Simulation summary

Sb(0001) on Sr2TiO4(001) (K2NiF4 structure) | r2SCAN+rVV10 with HSE06 band edges | φ_Bn 2.58 eV